- Cd3SSe2 [P6_3mc, #186], (10-10) face, 3.7 Å thin film: HSE06 hybrid DFT surface energy per unit area 0.24 J m⁻²
- Ti4CuAl3 [R3m, #160], (11-20) face, 7.1 Å thin film: HSE03 (remark: doubtful: it includes the strain energy of another functional's geometry) surface energy per unit area 1.65 J m⁻²